{"compound": "Y2ZnO4", "space_group": "C2/m", "method": "r2SCAN", "static relative permittivity": 16.0}
{"compound": "kurgantaite SrCaB5O9Cl·H2O", "method": "r2SCAN", "single-axis rms displacement u_rms (Sr, 0 K) [angstrom]": 0.046, "single-axis rms displacement u_rms (Ca, 0 K) [angstrom]": 0.051, "single-axis rms displacement u_rms (H, 0 K) [angstrom]": 0.141, "single-axis rms displacement u_rms (B, 0 K) [angstrom]": 0.051, "single-axis rms displacement u_rms (O, 0 K) [angstrom]": 0.056, "single-axis rms displacement u_rms (Cl, 0 K) [angstrom]": 0.063}